Calculated properties

Formula  Space group  System  Method  Density of electronic states g(E) within roughly 0.2 eV on either side of the Fermi level [states/eV per atom]
orthorhombic TaTiSi$_{4}$  #22  -  PBEsol  0.263
Cu3Au-type PtCu$_{3}$  -  (111) surface, 8.5 Å thick film  PBEsol  0.379